Computed values

crystal  system  theory  remark  result
MgZnO₂ in space group Pmc2₁ doped to 2.6×10²¹ cm⁻³ with H on the O sublattice (6.25% of sites)  ordered alloy, periodic array of neutral dopants, site beside 2 Mg and 2 Zn, at the undoped r2SCAN lattice, site symmetry m, no spin-orbit coupling  HSE06 on r2SCAN geometries  this method missed its lab check; another form is close in energy, and other methods may prefer it  rise of the absorption edge (undoped host with as many electrons in rigid bands) 1.617 eV; optical effective mass (undoped host with as many electrons in rigid bands) 0.575 m_e; unscreened plasma energy (undoped host with as many electrons in rigid bands) 2.52 eV
reaction Rh(CH2CHCHCH2)(Cp)* → Rh(CH2CHCHCH2)* + (Cp)* on Rh(111) precovered with 7.6 CO per nm²  lateral cell area: 1.57 nm²  harmonic transition-state theory on rev-vdW-DF2  this method missed its lab check on clean surfaces' barriers; may be too fast, as any rise to the separated fragments isn't counted  log10 of the reaction probability per collision from the gas (300 °C, if the layer doesn't block it) 0.0